DFT results

Q: What does DFT (r2SCAN) give for Ga8CoY2 (P4/mmm, #123)?
A: The number of electrons in occupied 4d states per Y atom is 2.5, the occupied Y 4d band centre relative to EF is -2.87 eV, the number of electrons in occupied 3d states per Co atom is 8.0, the occupied Co 3d band centre relative to EF is -1.81 eV, the number of electrons in occupied 4s states per Ga atom is 1.1 and the occupied Ga 4s band centre relative to EF is -6.43 eV.

Task: estimate the r2SCAN+rVV10 result for MgSb4Se7 (C2/m, #12).
Answer: number of electrons in occupied 5s states per Sb atom 1.9, mean energy of the filled antimony 5s states measured from the valence band edge -8.66 eV, number of electrons in occupied 5p states per Sb atom 2.5, number of electrons in occupied 4p states per Se atom 4.6 and mean energy of the filled selenium 4p states measured from the valence band edge -2.88 eV